## cubic Co4MnFe3 intermetallic in No. 229
DFT (PBEsol) results
remark: doubtful
energy of mixing from CoFe and CoMn in the Pm-3m structure: -8.144 meV/atom

## tetragonal Co2MnFe intermetallic in No. 123
r2SCAN+rVV10 results
remark: doubtful
energy of mixing from CoFe and CoMn in the Pm-3m structure: -30.31 meV/atom